Calculated properties

Formula	Symmetry	System	Method	Remark	Result
Ag3 Ni2	R-3m	-	MACE-MPA-0 (machine-learned potential)	-	elastic tensor component C44 33.13 GPa; isotropic Poisson ratio (VRH) 0.337; polycrystalline longitudinal sound velocity 4.133 km s⁻¹; S-wave velocity of the polycrystalline material 2.048 km s⁻¹; Debye temperature (elastic) 275.9 K
Ba2ZrTiN4	P4mm	+1.2% biaxial strain in the (001) plane	HSE	without LO-TO splitting	top zone-centre optical mode 816 cm^-1